According to LDA, a (0001) film of BaSn3 (about 8 Å thick, with Pb for the outermost Sn) (remark: doubtful) has a density of states within about 0.2 eV of the Fermi level of 0.717 states/eV per atom.